Simulation summary

DFT (PBE) gives NbSnBa2O6 (P4/mmm) (remark: doubtful) a N(E) within ~0.4 eV of EF of 0.161 states/eV per atom.